Formula & Space group & System & observed & Theory & Result \\
\hline
KRbCu2O3 & R-3m & - & - & PBE & C33 21.11 GPa; C44 1.62 GPa \\
YScGaN3 & P3m1 & - & - & PBE & C33 359.1 GPa; C44 67.49 GPa \\
wurtzite aluminum arsenide & - & - & - & LDA & C33 154.2 GPa; C44 32.12 GPa \\
HfO2 (hafnium oxide) & P42/nmc & - & HfO2 (phase not stated): Poisson's ratio = 0.2 & PBE & C33 287.9 GPa; C44 15.11 GPa; Poisson's ratio νH in the Hill approximation 0.356 \\
ordered Mg0.5Cd0.5Se & R3m & cell parameters taken from MgCdS2 & - & PBE & C33 99.12 GPa; C44 8.14 GPa; Poisson's ratio νH in the Hill approximation 0.445; speed of sound (longitudinal, polycrystalline) 4.311 km/s; transverse acoustic velocity vT in polycrystalline form 1.361 km/s; θD from elastic constants 158.8 K \\
CuAu-ordered InGaP2 & P-4m2 & - & - & r2SCAN & C33 118.5 GPa; C44 56.62 GPa; Poisson's ratio νH in the Hill approximation 0.262; empirically estimated Vickers hardness 6.586 GPa; speed of sound (longitudinal, polycrystalline) 5.500 km/s; transverse acoustic velocity vT in polycrystalline form 3.122 km/s \\
ordered Mg0.5Zn0.5Te & R3m & - & - & PBEsol & C33 75.77 GPa; C44 13.06 GPa \\
In2GaP2As & I-4m2 & - & - & r2SCAN & C33 106.7 GPa; C44 45.91 GPa; Poisson's ratio νH in the Hill approximation 0.273; empirically estimated Vickers hardness 5.627 GPa; speed of sound (longitudinal, polycrystalline) 4.936 km/s; transverse acoustic velocity vT in polycrystalline form 2.759 km/s \\
BaGaBO3F2 & P-62c & on the lattice of BaAlBO3F2 & - & PBEsol & C33 108.0 GPa; C44 43.30 GPa \\
InGa2N3 & P3m1 & - & - & LDA & C33 368.9 GPa; C44 69.00 GPa; Poisson's ratio νH in the Hill approximation 0.296; empirically estimated Vickers hardness 12.55 GPa; speed of sound (longitudinal, polycrystalline) 6.583 km/s; transverse acoustic velocity vT in polycrystalline form 3.544 km/s \\
Ge3Si2C & P3m1 & - & - & GFN1-xTB (tight binding) & C33 179.8 GPa; C44 34.05 GPa; Poisson's ratio νH in the Hill approximation 0.370; empirically estimated Vickers hardness 3.897 GPa; speed of sound (longitudinal, polycrystalline) 5.607 km/s; transverse acoustic velocity vT in polycrystalline form 2.548 km/s \\
2H β-gallium selenide & - & - & - & LDA & C33 37.77 GPa; C44 9.78 GPa; Poisson's ratio νH in the Hill approximation 0.253 \\